[ωB97M-V//ωB97X-D3(BJ)] gas-phase dissociative electron attachment e⁻ + RhCp(NH3) → Rh(NH3) + Cp⁻ (remark: not checked against measurements): thermochemical threshold Eth(0 K) = 1.46 eV
[ωB97M-V//ωB97X-D3(BJ)] gas-phase ion-pair formation e⁻ + ZnEt(OH) → Zn(OH)⁻ + C2H5⁺ + e⁻ (remark: not checked against measurements): thermochemical threshold Eth(0 K) = 9.42 eV
[PBE0-D3(BJ)//ωB97X-D3(BJ)] ionizing electron–TiCl3(OAc) collision in the gas phase that yields the TiCl3 cation, a neutral OAc fragment and 2 free electrons (remark: not checked against measurements): thermochemical threshold Eth(0 K) = 12.83 eV
[B2GP-PLYP-D3(BJ)//ωB97X-D3(BJ)] gas-phase dissociative electron attachment e⁻ + Si(vinyl)3 → Si(vinyl)2⁻ + C2H3 (remark: not checked against measurements): thermochemical threshold Eth(0 K) = 2.06 eV
[r2SCAN-D4//ωB97X-D3(BJ)] gas-phase electron-impact dissociative ionization MoH2Cl3 + e⁻ → H⁺ + MoHCl3 + 2e⁻ (remark: not checked against measurements): thermochemical threshold Eth(0 K) = 15.50 eV
[CCSD(T)//ωB97X-D3(BJ)] gas-phase dissociative attachment (e + MoO2(OH) → OH⁻ + MoO2) (remark: not checked against measurements; some of this molecule's thresholds have a large triples correction): thermochemical threshold Eth(0 K) = 3.16 eV
[r2SCAN-D4//ωB97X-D3(BJ)] the gas-phase ion-pair formation e⁻ + SiH3(SH) → SiH3⁺ + SH⁻ + e⁻ (remark: not checked against measurements): thermochemical threshold Eth(0 K) = 9.69 eV
[r2SCAN-D4//ωB97X-D3(BJ)] gas-phase dissociative attachment (e + V(SH)3 → SH + V(SH)2⁻) (remark: not checked against measurements): thermochemical threshold Eth(0 K) = 1.49 eV
[r2SCAN-D4//ωB97X-D3(BJ)] gas-phase dissociative attachment (e + Sn(OH)3 → OH⁻ + Sn(OH)2) (remark: not checked against measurements): thermochemical threshold Eth(0 K) = 0.26 eV
[CCSD(T)//ωB97X-D3(BJ)] e + BH3(AsH3) → H + BH2(AsH3)+ + 2e (dissociative ionization, gas phase) (remark: not checked against measurements): thermochemical threshold Eth(0 K) = 10.52 eV
[B2GP-PLYP-D3(BJ)//ωB97X-D3(BJ)] gas-phase ion-pair formation e⁻ + Zr(CH2tBu)Cl3 → Zr(CH2tBu)Cl2⁺ (rearranged) + Cl⁻ + e⁻ (remark: not checked against measurements): thermochemical threshold Eth(0 K) = 7.83 eV
[r2SCAN-D4//ωB97X-D3(BJ)] gas-phase dissociative electron attachment e⁻ + InBr3(SMe2) → InBr2(SMe2)⁻ + Br (remark: not checked against measurements): thermochemical threshold Eth(0 K) = 0.65 eV
[CCSD(T)//ωB97X-D3(BJ)] formation of the CH2⁺/O⁻ ion pair in electron collisions with free HCHO molecules (remark: not checked against measurements): thermochemical threshold Eth(0 K) = 16.56 eV
[B2GP-PLYP-D3(BJ)//ωB97X-D3(BJ)] the gas-phase dissociative electron attachment e⁻ + SiMe2Cl2 → SiMeCl2 + CH3⁻ (remark: not checked against measurements): thermochemical threshold Eth(0 K) = 3.95 eV
[ωB97M-V//ωB97X-D3(BJ)] SbBr2⁺ + NH2⁻ channel in the electron-impact ion-pair dissociation of gas-phase SbBr2(NH2) (remark: not checked against measurements): thermochemical threshold Eth(0 K) = 10.25 eV
[B2GP-PLYP-D3(BJ)//ωB97X-D3(BJ)] gas-phase dissociative ionization e⁻ + GaMe3(CO) → GaMe3⁺ + CO + 2 e⁻ (remark: not checked against measurements): thermochemical threshold Eth(0 K) = 8.71 eV
[CCSD(T)//ωB97X-D3(BJ)] the gas-phase ion-pair formation e⁻ + SeO2Cl → SeOCl⁺ + O⁻ + e⁻ (remark: not checked against measurements): thermochemical threshold Eth(0 K) = 10.45 eV
[PBE0-D3(BJ)//ωB97X-D3(BJ)] gas-phase electron-impact dissociative ionization NiBr2 + e⁻ → Br⁺ + NiBr + 2e⁻ (remark: not checked against measurements): thermochemical threshold Eth(0 K) = 15.03 eV
[B2GP-PLYP-D3(BJ)//ωB97X-D3(BJ)] gas-phase dissociative attachment (e + Sb(SH)2 → SH + Sb(SH)⁻) (remark: not checked against measurements): thermochemical threshold Eth(0 K) = 1.05 eV
[B2GP-PLYP-D3(BJ)//ωB97X-D3(BJ)] Ti(NH2)⁺ + NH2⁻ channel in the electron-impact ion-pair dissociation of gas-phase Ti(NH2)2 (remark: not checked against measurements): thermochemical threshold Eth(0 K) = 9.64 eV
[ωB97M-V//ωB97X-D3(BJ)] electron-induced heterolytic cleavage of gas-phase Pt(PF3) into the Pt cation and the PF3 anion (remark: not checked against measurements; unsure, as CCSD(T) disagrees; includes a large, rough spin-orbit shift): thermochemical threshold Eth(0 K) = 11.65 eV
[B2GP-PLYP-D3(BJ)//ωB97X-D3(BJ)] the gas-phase dissociative ionization e⁻ + BMeBr2 → BBr2⁺ + CH3 + 2 e⁻ (remark: not checked against measurements): thermochemical threshold Eth(0 K) = 11.46 eV
[B2GP-PLYP-D3(BJ)//ωB97X-D3(BJ)] the gas-phase dissociative ionization e⁻ + GeH2(GeH3) → GeH2⁺ (as loosely held pieces) + GeH3 + 2 e⁻ (remark: not checked against measurements): thermochemical threshold Eth(0 K) = 10.75 eV
[PBE0-D3(BJ)//ωB97X-D3(BJ)] gas-phase dissociative ionization e⁻ + Zr(MeCp)Me → Zr(MeCp)⁺ + CH3 + 2 e⁻ (remark: not checked against measurements): thermochemical threshold Eth(0 K) = 8.31 eV
[r2SCAN-D4//ωB97X-D3(BJ)] formation of the PH⁺/O⁻ ion pair in electron collisions with free P(O)H molecules (remark: not checked against measurements): thermochemical threshold Eth(0 K) = 14.57 eV
[r2SCAN-D4//ωB97X-D3(BJ)] gas-phase ion-pair formation e⁻ + In(C5Me5)Me → In(C5Me5)⁺ + CH3⁻ + e⁻ (remark: not checked against measurements): thermochemical threshold Eth(0 K) = 7.18 eV
[B2GP-PLYP-D3(BJ)//ωB97X-D3(BJ)] gas-phase ion-pair formation e⁻ + Pd(PMe3) → Pd⁻ + PMe3⁺ + e⁻ (remark: not checked against measurements): thermochemical threshold Eth(0 K) = 9.46 eV
[CCSD(T)//ωB97X-D3(BJ)] the gas-phase dissociative ionization e⁻ + RuCl(CO) → Ru(CO)⁺ + Cl + 2 e⁻ (remark: not checked against measurements; a ground state's spin is unsure): thermochemical threshold Eth(0 K) = 11.16 eV
[PBE0-D3(BJ)//ωB97X-D3(BJ)] the gas-phase dissociative electron attachment e⁻ + SiH3(CH2SiMe3) → SiH2(CH2SiMe3)⁻ + H (remark: not checked against measurements): thermochemical threshold Eth(0 K) = 2.51 eV
[r2SCAN-D4//ωB97X-D3(BJ)] gas-phase dissociative electron attachment e⁻ + SiF(NMe2) → Si(NMe2)⁻ + F (remark: not checked against measurements; a ground state's spin is unsure): thermochemical threshold Eth(0 K) = 5.92 eV
[CCSD(T)//ωB97X-D3(BJ)] the gas-phase dissociative electron attachment e⁻ + CH2=NH → H2CN⁻ + H, parent molecule: methanimine (remark: not checked against measurements): thermochemical threshold Eth(0 K) = 3.22 eV
[ωB97M-V//ωB97X-D3(BJ)] gas-phase dissociative electron attachment e⁻ + SnH3(OiPr) → SnH2(OiPr)⁻ + H (remark: not checked against measurements): thermochemical threshold Eth(0 K) = 0.91 eV